DFT results

formula; symmetry; case; theory; surface energy [J/m²]
Ag2ZnIn7; I4/mmm; (112) surface; r²SCAN; 0.50
HfNiGe; F-43m; (100) surface, no spin; r2SCAN+rVV10; 2.53
CsVN2; Fd-3m; (111) surface; r²SCAN; 1.12
NaBi3Se4; Pm-3m; (211) surface; r2SCAN+rVV10; 0.18